Calculated properties

Compound  Symmetry  Functional  abs. cross section per particle volume (small sphere in water, 400–700 nm) [μm²/μm³]  abs. cross section per particle volume (small sphere in water, 700–1350 nm) [μm²/μm³]
Sr2Ag3AuGa4  P-4m2  DFT (r2SCAN)  30  3.8
Ta2NbMo  F-43m  DFT (r2SCAN)  12  5.1
NpRhIr2B2  Cmmm  DFT (r2SCAN)  13  4.2
orthorhombic MgRh3  Imm2, No. 44  DFT (r2SCAN)  10  2.8
cubic CuMgNiY  F-43m, No. 216  DFT (r2SCAN)  33  5.8
cubic AmCrEuO6Sn  F-43m, No. 216  r2SCAN+U  0.76  0.14
ScMgNiCu  F-43m  DFT (r2SCAN)  27  5.8
tetragonal Ti5Zn3  P4/mmm, No. 123  DFT (r2SCAN)  15  3.9
hexagonal Au2Mg6Pt  P-62m, No. 189  DFT (r2SCAN)  15  3.0
tetragonal FORu  P4_12_12, No. 92  DFT (r2SCAN)  23  11
tetragonal Pt9TaZn2  P4/mmm, No. 123  DFT (r2SCAN)  9.0  3.5
orthorhombic Rh5Sr2Zn5  Pmmm, No. 47  DFT (r2SCAN)  23  4.7